First-principles data

[r2SCAN+rVV10] Cs5RbPtTe2 (space group Pnma): bulk modulus B = 13 GPa
[r2SCAN+U] Bi7Ni4AsO24 (space group P2/c): bulk modulus B = 156 GPa
[r2SCAN+rVV10] MgZnGa2Al2Te2Se6 (space group Cmm2, orthorhombic): bulk modulus B = 43 GPa
[r2SCAN+U] Sr7PbCu16O24 (space group Pmmm): bulk modulus B = 109 GPa
[r2SCAN] LiLuO2 (space group R-3m, rhombohedral): bulk modulus B = 99 GPa
[r2SCAN] Ti3Te2O12 (space group P321, trigonal): bulk modulus B = 70 GPa
[r2SCAN] KHf4Zr2N7 (space group R-3m, rhombohedral): bulk modulus B = 195 GPa
[r2SCAN] zinc indium selenide (space group Fd-3m, cubic): bulk modulus B = 64 GPa
[r2SCAN] TiSi2N4 (space group P21/m): bulk modulus B = 190 GPa
[r2SCAN] LiSrCaAlSbSe2 (space group R-3m, rhombohedral): bulk modulus B = 46 GPa
[r2SCAN] Mg7Nb18O36 (space group Pm): bulk modulus B = 139 GPa
[r2SCAN+rVV10] Rb4MgBr6 (space group R-3c, rhombohedral): bulk modulus B = 17 GPa
[r2SCAN+rVV10] Sr3Sn4As4 (space group C2/m, monoclinic): bulk modulus B = 46 GPa
[r2SCAN+U] AlVO4 (space group P-1): bulk modulus B = 122 GPa
[r2SCAN+rVV10] In4SnTe4 (space group I-43m, cubic): bulk modulus B = 20 GPa
[r2SCAN] Ge7As6 (space group C2/m, monoclinic): bulk modulus B = 16 GPa